- orthorhombic Ti2BN (Pmma), (0 1 1) slab: r2SCAN meta-GGA vacuum work function 3.47 eV